First-principles data

ωB97M-V/SMD//B3LYP-D4 predicts that the first intermediate in the aqueous cleavage of the Si-O bond of Si(OSiH3)2Cl-OSiH3 (a cluster model of SiO2) by water (helped by H3PO4) (3 further explicit waters, etchant at 1 mol/L, associative path; at this point: adduct) (remark: a structure keeps a stray imaginary mode) has a Si-O Wiberg bond order (bond to the leaving group) of 0.74, an intrinsic atomic orbital charge on the central Si of 1.80 e and an intrinsic atomic orbital charge on the leaving O of -1.00 e.
ωB97M-V/SMD//B3LYP-D4 predicts that the fourth transition state in the aqueous cleavage of the Si-O bond of Si(OH)3-OB(OH)3⁻ (a cluster model of borosilicate glass) by HF with H3O⁺ (3 further explicit waters, etchant at 1 mol/L, its parts already together, associative path; at this point: H transfer) has a Si-O Wiberg bond order (bond to the leaving group) of 0.41, an intrinsic atomic orbital charge on the central Si of 1.94 e and an intrinsic atomic orbital charge on the leaving O of -0.73 e.
ωB97M-V/SMD//B3LYP-D4 predicts that the fifth transition state in the aqueous cleavage of the Si-O bond of Si(OH)F2-OSiH3 (a cluster model of SiO2) by two HF (3 further explicit waters, etchant at 1 mol/L, its parts already together, associative path; at this point: H transfer) has a Si-O Wiberg bond order (bond to the leaving group) of 0.46, an intrinsic atomic orbital charge on the central Si of 1.99 e and an intrinsic atomic orbital charge on the leaving O of -0.91 e.
ωB97M-V/SMD//B3LYP-D4 predicts that the fourth transition state in the aqueous cleavage of the Si-O bond of Si(OSiH3)(OH)2-OSiH3 (a cluster model of SiO2) by NH3 (3 further explicit waters, etchant at 1 mol/L, associative path; at this point: Si-O breaks) has a Si-O Wiberg bond order (bond to the leaving group) of 0.23, an intrinsic atomic orbital charge on the central Si of 1.81 e and an intrinsic atomic orbital charge on the leaving O of -0.85 e.
ωB97M-V/SMD//B3LYP-D4 predicts that the third transition state in the aqueous cleavage of the Si-O bond of SiF2-O in the ring SiF2O(SiH2O)2 (a cluster model of strained SiO2) by acid hydrolysis with H3O⁺ (3 further explicit waters, etchant at 1 mol/L, associative path; at this point: Si-O breaks and H transfer) has a Si-O Wiberg bond order (bond to the leaving group) of 0.25, an intrinsic atomic orbital charge on the central Si of 2.02 e and an intrinsic atomic orbital charge on the leaving O of -0.86 e.
ωB97M-V/SMD//B3LYP-D4 gives the first intermediate in the aqueous cleavage of the Si-O bond of Si(OH)3-OSi(OH)3 (a cluster model of SiO2) by water (helped by H2SO4) (3 further explicit waters, etchant at 1 mol/L, its parts already together, associative path; at this point: adduct) a Si-O Wiberg bond order (bond to the leaving group) of 0.66, an intrinsic atomic orbital charge on the central Si of 1.89 e and an intrinsic atomic orbital charge on the leaving O of -1.02 e.
ωB97M-V/SMD//B3LYP-D4 predicts that the TS1 structure on the aqueous-phase pathway for Si–O scission of Si(OSiH3)3-OSiH3 (a molecular model of SiO2) by the OH⁻ anion (3 further explicit waters, etchant at 1 mol/L, associative path; at this point: Si-O forms) has a Si-O Wiberg bond order (bond to the leaving group) of 0.64, an intrinsic atomic orbital charge on the central Si of 1.90 e, an intrinsic atomic orbital charge on the leaving O of -1.03 e and a Si-O Wiberg bond order (forming bond) of 0.18.
ωB97M-V/SMD//B3LYP-D4 gives the third transition state in the aqueous cleavage of the Si-O bond of Si(OH)3-OSi(OH)3 (a cluster model of SiO2) by HF with H3PO4 (3 further explicit waters, etchant at 1 mol/L, its parts already together, associative path; at this point: Si-O breaks) a Si-O Wiberg bond order (bond to the leaving group) of 0.20, an intrinsic atomic orbital charge on the central Si of 1.97 e and an intrinsic atomic orbital charge on the leaving O of -0.89 e.
ωB97M-V/SMD//B3LYP-D4 gives the first transition state (TS1) along the pathway by which H3PO4 breaks the Si–O bond of Si(OSiH3)2(OH)-OH (a cluster representing SiO2) in water (3 further explicit waters, etchant at 1 mol/L, associative path; at this point: Si-O forms) a Si-O Wiberg bond order (bond to the leaving group) of 0.67, an intrinsic atomic orbital charge on the central Si of 1.90 e, an intrinsic atomic orbital charge on the leaving O of -0.84 e and a Si-O Wiberg bond order (forming bond) of 0.22.
ωB97M-V/SMD//B3LYP-D4 predicts that the second transition state in the aqueous cleavage of the Si-O bond of Si(CH3)(OH)2-OSiH3 (a cluster model of a low-k organosilicate) by HF with H3O⁺ (3 further explicit waters, etchant at 1 mol/L, its parts already together, associative path; at this point: H transfer) has a Si-O Wiberg bond order (bond to the leaving group) of 0.43, an intrinsic atomic orbital charge on the central Si of 1.84 e and an intrinsic atomic orbital charge on the leaving O of -0.92 e.
ωB97M-V/SMD//B3LYP-D4 predicts that the second transition state in the aqueous cleavage of the Si-O bond of SiF3-OSO2OH (a cluster model of SiO2 in sulfuric acid) by HF with H3O⁺ (3 further explicit waters, etchant at 1 mol/L, its parts already together, associative path; at this point: Si-O breaks) has a Si-O Wiberg bond order (bond to the leaving group) of 0.23, an intrinsic atomic orbital charge on the central Si of 2.13 e and an intrinsic atomic orbital charge on the leaving O of -0.94 e.
ωB97M-V/SMD//B3LYP-D4 predicts that the second transition state in the aqueous cleavage of the Si-O bond of Si(OH)2-O in the ring Si(OH)2O(Si(OH)2O)3 (a cluster model of SiO2) by HF with H3O⁺ (3 further explicit waters, etchant at 1 mol/L, its parts already together, associative path; at this point: H transfer) has a Si-O Wiberg bond order (bond to the leaving group) of 0.58, an intrinsic atomic orbital charge on the central Si of 1.94 e and an intrinsic atomic orbital charge on the leaving O of -1.03 e.